{"compound": "hexagonal BaPtTe", "space_group": "P63/mmc", "system": "(11-20)-oriented surface, 9.2 Å thin film", "method": "r²SCAN", "workfunction [eV]": 3.0}
{"compound": "wurtzite GaP", "system": "Co(Ga), substitution level 1/18", "method": "r²SCAN", "total spin magnetic moment of the cell [μ_B]": 1.999, "highest spin moment of any atom [μ_B]": 1.852}
{"compound": "orthorhombic Co7Cu", "space_group": "Imm2", "method": "LDA", "remark": "doubtful: it includes the strain energy of another functional's geometry", "formation enthalpy [eV atom⁻¹]": 0.1}
{"compound": "rhombohedral TaS2", "space_group": "R-3m", "system": "Pt(Ta), substitution level 1/8", "method": "HSE03", "density of states within about 0.4 eV of the Fermi energy [states/eV per atom]": 0.412}
{"compound": "hP12-WB2", "space_group": "P63/mmc", "system": "Ga(W), substitution level 1/16", "method": "r²SCAN+rVV10", "substitution energy E_sub [eV]": 3.1}
{"compound": "tetragonal ZrTaAg", "space_group": "P4/nmm", "method": "PET-OMat-S (machine-learned potential)", "softest optical mode frequency at q = 0 (negative if unstable) [cm⁻¹]": 77.21}
{"compound": "tetragonal Cu2HgSnTe4", "space_group": "I-42m", "system": "W(Cu), substitution level 1/8", "method": "r²SCAN", "cell length a [Å]": 6.277, "lattice parameter c [Å]": 12.56, "average bond length at the dopant site (4 nearest neighbors) [Å]": 2.597, "relative change in mean atomic volume [%]": 2.154}
{"compound": "rhombohedral InBi2Te4", "space_group": "R-3m", "system": "neutral V(Te) (3-fold site), periodic cell with 28 atoms", "method": "r²SCAN+D3(BJ)", "density of states within about 0.4 eV of the Fermi energy [states/eV per atom]": 0.312}
{"compound": "orthorhombic Au3SbBi2", "space_group": "Cmcm", "method": "HSE", "density of states within about 0.4 eV of the Fermi energy [states/eV per atom]": 0.371}
{"compound": "rhombohedral FeCo3Ni4", "space_group": "R3m", "system": "(11-20)-oriented surface, 6.1 Å thin film", "method": "PET-OMat-S (machine-learned potential)", "specific surface energy [J/m^2]": 2.4}
{"compound": "SrNi2In2", "system": "(001) thin film, about 10 Å thick, orientation given in the ordered crystal's axes, with aluminum in place of the outermost indium", "method": "GGA-PBEsol", "workfunction [eV]": 4.1}
{"compound": "orthorhombic LaCoC2", "space_group": "Amm2", "system": "Rh(Co), substitution level 1/8", "method": "r²SCAN", "cell length a [Å]": 3.923, "b-axis length [Å]": 4.551, "lattice parameter c [Å]": 6.186, "average bond length at the dopant site (4 nearest neighbors) [Å]": 2.124, "relative change in mean atomic volume [%]": 1.453}
{"compound": "hexagonal SrPd6Sb4", "space_group": "P-6m2", "system": "neutral V(Pd) (11-fold site), 33-atom supercell, elemental reference states", "method": "LAK", "remark": "doubtful: it includes the strain energy of another functional's geometry", "ΔE_f [eV]": 0.7}
{"compound": "trigonal Ti3Nb2W2N7", "space_group": "P3m1", "method": "vdW-DF3-opt2", "remark": "doubtful: it includes the strain energy of another functional's geometry", "formation enthalpy [eV atom⁻¹]": -1.3}
{"compound": "RhFeNi2O6", "space_group": "R3", "system": "neutral Fe-on-Rh antisite, 40-atom cell, from the pure elements", "method": "r²SCAN+rVV10", "remark": "doubtful: it includes the strain energy of another functional's geometry", "ΔE_f [eV]": -1.2}
{"compound": "monoclinic Cd6Zn4Se2Te5S3", "space_group": "Pm", "method": "GGA-PBEsol", "enthalpy of mixing ΔH_mix from the R3m end members Cd3Zn2SeTe4 and Cd3Zn2SeS4 [meV/atom]": 30.19}